- AlK<sub>3</sub>Se<sub>3</sub> (P2<sub>1</sub>/c): DFT-HSE06 calculated band gap 3.52 eV
- C<sub>13</sub>H<sub>11</sub>Br<sub>2</sub>NO<sub>3</sub>S<sub>2</sub> (P-1): DFT-HSE06 calculated band gap 2.50 eV
- rhombohedral acetamide (C<sub>2</sub>H<sub>5</sub>NO): DFT-HSE06 calculated band gap 6.61 eV
- CsEuInTe<sub>3</sub> (Cmcm): r2SCAN+rVV10 calculated band gap 0.00 eV
- AuGeS<sub>3</sub>Sc (Cmcm): DFT-HSE06 calculated band gap 1.14 eV
- ordered Ba<sub>0.25</sub>Ca<sub>0.75</sub>F<sub>2</sub> (Pm-3m): DFT-HSE06 calculated band gap 8.58 eV
- AsNiRh (Pnma): DFT-HSE06 calculated band gap 0.00 eV
- Si2BP (I-42d): GW (G0W0@r2SCAN) calculated band gap 1.07 eV
- Al6C3N2 (R-3m): GW (G0W0@HSE06) calculated band gap 1.04 eV
- CuNa<sub>2</sub>O<sub>2</sub>Rb (I4mm): DFT-HSE06 calculated band gap 3.28 eV
- NaGaS2 (I-42d): DFT-r2SCAN calculated band gap 3.28 eV
- DySe<sub>2</sub>Tl (R-3m): GW (G0W0@r2SCAN) (remark: 4f levels left out) calculated band gap 2.31 eV
- AmNaO<sub>2</sub> (I4<sub>1</sub>/amd): DFT-HSE06 calculated band gap 2.10 eV
- Li4RuH6 (R-3c): DFT-HSE06 calculated band gap 3.86 eV
- Fe<sub>2</sub>Pt<sub>8</sub>Rh (C2/m): DFT-r2SCAN calculated band gap 0.00 eV
- Na2TlMoF6 (P21/c): DFT-HSE06 calculated band gap 3.19 eV
- Ag<sub>3</sub>CsSe<sub>4</sub>Ti (P-43m): DFT-HSE06 calculated band gap 2.11 eV
- KGW (C2/c): DFT-HSE06 calculated band gap 4.67 eV; vs experimental value: band gap = 4.3 eV (single crystal)
- AuBiCl<sub>6</sub>Tl<sub>2</sub> (P1): DFT-HSE06 calculated band gap 3.14 eV
- NaO<sub>12</sub>Ti<sub>2</sub>V<sub>3</sub> (R-3c): DFT-HSE06 calculated band gap 3.59 eV
- Ag<sub>6</sub>AsS<sub>6</sub>Sb (R3): DFT-HSE06 calculated band gap 1.79 eV
- AsCs<sub>2</sub>LiO<sub>4</sub> (Cmc2<sub>1</sub>): DFT-HSE06 calculated band gap 5.82 eV
- AcCa<sub>2</sub>CuS<sub>4</sub> (Cmcm): DFT-HSE06 calculated band gap 2.16 eV
- LiBaEuO3 (Cmcm): DFT-HSE06 calculated band gap 3.34 eV